CaCu2O3 (Pmmn, No. 59), Bi_Cu, 1-in-16 replacement
functional: DFT-PBEsol
remark: doubtful
energy of substitution: 0.08 eV

Nb6WAl (Pm-3, No. 200)
functional: PBEsol+DMFT
largest paramagnetic-state d-shell local moment at long times: 0.050 μB
maximum equal-time d-shell moment: 1.736 μB

HfNi2Si2 (P4/nmm, No. 129)
functional: PET-OMat-S (machine-learned potential)
elastic stiffness c44: 86.59 GPa
VRH Poisson's ratio: 0.323
speed of sound (longitudinal, polycrystalline): 5.508 km s⁻¹
aggregate shear-wave velocity V_S: 2.814 km s⁻¹
θ_D^el: 393.8 K

Ta4Cr (I4/m, No. 87), (100)-oriented surface, 10.8 Å slab
functional: DFT-PBEsol
density of states N(E) averaged over approximately E_F ± 0.2 eV: 1.127 states/eV per atom